Computed values

V_O + 2 H near the a-Al2O3/a-InGa3Zn2O8 interface, 1.1 Å into the a-InGa3Zn2O8 from interface 1 by TASK (remark: one site in one model; a metastable level in HSE06; the glass itself may hold the carrier; the same calculation in HSE06 missed its lab check) -> (+1/0) charge transition level above the a-InGa3Zn2O8 VBM 0.56 eV
V_O with added N near the a-HfO2/a-InGa3Zn2O8 interface, 5.8 Å into the a-HfO2 from interface 1 by HISS (remark: one site in one model; a metastable level in HSE06; includes a wider rearrangement of the stack; the same calculation in HSE06 missed its lab check) -> (+4/+3) charge transition level above the a-InGa3Zn2O8 VBM 3.17 eV, (+3/+2) charge transition level above the a-InGa3Zn2O8 VBM 2.70 eV, (+2/+1) charge transition level above the a-InGa3Zn2O8 VBM 3.61 eV, (+1/0) charge transition level above the a-InGa3Zn2O8 VBM 2.91 eV